Computed values

We ran PBEsol on CaLa2O4 (space group Fd-3m, cubic) and found that its calculated minimum direct band gap is 3.879 eV.
We ran r2SCAN on BaGe3Te4 (space group Pm, monoclinic) ((100) in-plane biaxial strain of +1.5%) and found that its calculated minimum direct band gap is 0.765 eV.
When Pb2SrCaTe4 (space group P2/m, monoclinic) is calculated with evGW@r2SCAN, the calculated minimum direct band gap is 2.389 eV.
We ran HSE06+D3 on CFN (space group Imm2) (at 2 GPa) and found that its calculated minimum direct band gap is 7.691 eV and its hole conductivity effective mass (directional harmonic mean) is 2.838 m_0.
We ran HSE06 on Au2AlGaSSe3 (space group P1) and found that its calculated minimum direct band gap is 2.570 eV.
We ran HSE06 on In2PAs (space group Pm) (+1.5% biaxial strain in the (100) plane, other dimensions held) and found that its calculated minimum direct band gap is 0.678 eV.
When carbon disulfide (space group P42/mnm, tetragonal) (under an applied pressure of 1.5 GPa) is calculated with rVV10, the calculated minimum direct band gap is 2.399 eV.
When unstrained MgSe (zinc blende, F-43m) is measured, the band gap is 4.05 eV (300 K). When B4 magnesium selenide (-2.25% [1-100] uniaxial strain, lateral dimensions fixed) is calculated with GW (G0W0 from PBE), the calculated minimum direct band gap is 4.286 eV.
We ran rev-vdW-DF2 on ZrS2I2 (space group P-1, triclinic) ((001) in-plane biaxial strain of +1.5%) and found that its calculated minimum direct band gap is 1.182 eV.
We ran PBE0-1/3 on SnGe2SiS8 (space group P-4, tetragonal) and found that its calculated minimum direct band gap is 4.766 eV and its median photon energy hν for optical transitions is 8.083 eV.
When ZrPtS4 (space group P2/m) (+2% biaxial strain in the (100) plane) is calculated with PBE0@PBE, the calculated minimum direct band gap is 2.479 eV.
When Li5HCl4 (space group I4/mmm) (+2% uniaxial strain along [110], other dimensions held) is calculated with HSE06, the calculated minimum direct band gap is 5.825 eV, the E(ε) − E(0) is 0.892 meV per atom and the uniaxial stress (tension positive) is 1.014 GPa.